With r2SCAN ΔSCF, we obtain for P on Ga's site in β-Ga2O3 [C2/m] (charge +2, on the Ga site with 4 O at 1.84 to 1.87 Å, atom: Ga with 6 O at 1.90 to 2.42 Å, 3.6 Å from the defect) (remark: such values missed their lab check, which had only other elements) a core-level Ga 2p binding-energy shift (relative to the same site in the perfect crystal) of 0.79 eV, a core-level Ga 2p binding-energy shift (relative to the mean over Ga's sites in the perfect crystal) of 0.74 eV, an initial-state part of the Ga 2p shift (relative to the same site in the perfect crystal) of 0.79 eV and a final-state (screening) part of the Ga 2p shift (relative to the same site in the perfect crystal) of 0.00 eV.
With transition-state theory on r2SCAN+rVV10, we obtain for the reaction H2 → H* + H* on O-covered TiN(111) (1 ML O in the sites the next N layer would occupy), 1/3 of the O carrying H (0.93 nm² cell, gas at 10 Pa) (remark: this method missed its lab check on barriers; the product can fall back, so it assumes a further step that takes 1 s; with estimated vibrations) a log10 of the net rate per site in s⁻¹, ignoring competing reactions (150 °C) of -29.0, a log10 of the net rate per site in s⁻¹, ignoring competing reactions (250 °C) of -23.0, a log10 of the net rate per site in s⁻¹, ignoring competing reactions (350 °C) of -20.8 and a log10 of the net rate per site in s⁻¹, ignoring competing reactions (450 °C) of -19.4.
With HSE06, we obtain for nitrogen incorporated in place of oxygen in an amorphous oxide of In, Ga and Zn in the atomic ratio 10:1:1 (at an O site originally bonded to Zn at 2.03 Å, In at 2.13 Å, In at 2.16 Å, In at 2.37 Å, Fermi level at the conduction band minimum, against ½N2 and ½O2) (remark: a learned potential made the glass; not checked against measurements, and a related check on crystals missed; one site in one model; includes a lasting rearrangement of the glass) a formation energy (charge +1) of 4.78 eV.
With r2SCAN + a Boltzmann-Landauer line model, we obtain for a polycrystalline fluorite CoSi2 interconnect line with a 1 nm nonconducting liner (trench twice as deep as wide, 295 K, diffuse walls, grains as long as the conductor is wide) (remark: not checked against measurements; some of the line model's inputs missed their lab checks; the grain boundaries' resistance may not be converged; a grain boundary is taken without spin, though a magnetic state lies lower; the grain boundaries' resistance may depend on the cell) a resistance per length (8 nm wide trench) of 6480 Ω/μm, a resistance per length (10 nm wide trench) of 3030 Ω/μm, a resistance per length (15 nm wide trench) of 841 Ω/μm, a resistance per length (20 nm wide trench) of 360 Ω/μm, a resistance per length (50 nm wide trench) of 31.3 Ω/μm and a resistance per length (12 nm wide trench) of 1680 Ω/μm.